Simulation summary

h-BN (#194), C_N-B_N pair, at the measured lattice, charge -1, atom: B with 3 B at 1.57 to 1.60 Å, part of the defect | HSE06 ΔSCF on r2SCAN geometries (remark: such values missed their lab check, which had only other elements) | B 1s XPS chemical shift relative to the defect-free host: -5.53 eV